Computed values

RaPdHgIn2 (I4mm, #107) by r2SCAN+rVV10 => total magnetic moment per atom 0.00 Bohr magnetons per atom
Ag2ZnSiO4 (C222, #21) by r2SCAN => total magnetic moment per atom 0.00 Bohr magnetons per atom